NH$_3$ adsorbed on Ir(100), lateral cell area: 1.19 nm² by harmonic free energies on r2SCAN+rVV10//rev-vdW-DF2 (remark: rough, and ignores reactions) => equilibrium coverage (200 °C, under 10 Pa of NH3) 3.4 per nm², equilibrium coverage (300 °C, under 10 Pa of NH3) 0.8 per nm², equilibrium coverage (400 °C, under 10 Pa of NH3) 0.0 per nm²